First-principles data

Calculations on monoclinic zinc cadmium indium selenide ZnCdIn$_{4}$Se$_{8}$ in C2, No. 5 with PW91 yield a calculated band gap of 0.80 eV.

With HSE06@PBE, we obtain for a 2D slab of matlockite-type BiOCl (2 monolayers) a calculated band gap of 3.67 eV. Experimentally, bulk BiOCl (tetragonal, P4/nmm) has a band gap of 3.2 eV.

With PBE+D3(BJ), we obtain for the wurtzite AlN(10-10) surface (13.5-Å-thick slab) a calculated band gap of 2.74 eV. As measured, bulk AlN (hexagonal, P63mc) has a band gap of 6.28 eV (0 K).

With RPBE, we obtain for a 2D slab of monoclinic hafnium niobium sulfide HfNbS$_{4}$ in P2/m, No. 10 (1-layer slab) a calculated band gap of 0.00 eV.

With GGA-PBEsol, we obtain for the (11-20) surface of HfWN2 in P-6m2 (8.7 Å film) a calculated band gap of 0.00 eV.

With GGA-PBE, we obtain for orthorhombic magnesium zinc mercury telluride MgZnHgTe$_{3}$ in Imm2, No. 44 a calculated band gap of 0.97 eV.

Calculations on monoclinic Cd$_{4}$S$_{2}$TeSe in Pm, No. 6 with HSE06@PBE yield a calculated band gap of 0.93 eV.

With HSEsol, we obtain for W2MoSi6 in C222 a calculated band gap of 0.32 eV.